Computed values

According to PET-OMat-S (machine-learned potential), magnesium zinc cadmium sulfide (Mg4ZnCd3S8) (P1, no. 1) has a cell volume per atom of 24 Å³ per atom.
According to HSE, a (010)-oriented surface of copper tin telluride (Cu2SnTe3) (Imm2, no. 44) (6.4 Å thick film) (remark: doubtful: it includes the strain energy of another functional's geometry) has a surface energy γ of 0.2 J/m².
According to r²SCAN+SOC, intermetallic Pt6AgSn (P4/mmm, no. 123) has a DOS near EF (about ±0.4 eV) of 0.798 states/eV per atom.
At the HISS level, intermetallic TiNbMo (P3m1, no. 156) shows a DOS near EF (about ±0.4 eV) of 0.742 states/eV per atom.
At the r²SCAN+D3(BJ)-ATM level, M-fergusonite lutetium orthoniobate shows a theoretical max. energy gap near EF of 4.083 eV and a theoretical electronic gap between occupied and empty levels of 4.083 eV.
According to HSE12, barium zinc oxysulfide (P3m1, no. 156) has a theoretical direct gap Eg,dir of 3.914 eV.
At the WC level, Cd6 S5 Se1 (C2, no. 5) shows a theoretical max. energy gap near EF of 0.842 eV and a theoretical electronic gap between occupied and empty levels of 0.842 eV.
At the r²SCAN level, the P_S defect (site 2 of 6) in cadmium mercury sulfide (Cd2HgS3) (Cm, no. 8) (1 in every 18 substituted) shows an energy of substitution of 2.3 eV.